First-principles data

| crystal | symmetry | functional | shear elastic modulus [GPa] | Young's modulus (Y) [GPa] |
|---|---|---|---|---|
| In2Ti2O7 | #227 | DFT-PBEsol | 55 | 152 |
| Y3BiO6 | #2 | DFT (r2SCAN) | 32 | 83 |
| Sr2HfO4 | #138 | DFT (r2SCAN) | 64 | 165 |
| LiPtSc6I12 | #148 | r2SCAN+rVV10 | 16 | 40 |
| β-Mn2V2O7 | - | r2SCAN+U | 34 | 92 |
| LuB2C2 | #55 | DFT (r2SCAN) | 158 | 373 |
| ZrSnO4 | #13 | DFT (r2SCAN) | 79.3 | 208 |
| Y5Ir4Ge10 | #127 | DFT (r2SCAN) | 59 | 153 |
| NaAlSiTeSe2S | #1 | r2SCAN+rVV10 | 12 | 31 |
| LaVO4 | #88 | r2SCAN+rVV10 | 49 | 132 |
| MgAlBO4 | #1 | DFT (r2SCAN) | 122 | 300 |
| SrCaBiTaO6 | #146 | DFT (r2SCAN) | 46 | 121 |
| Sc2Se3 | #166 | r2SCAN+rVV10 | 22 | 55 |
| ScGaS3 | C2/c | DFT (r2SCAN) | 35 | 91 |
| PdAu3Re4N8 | #194 | DFT-PBEsol | 124 | 325 |
| Ba4Ga3TcO12 | #229 | DFT (r2SCAN) | 82 | 208 |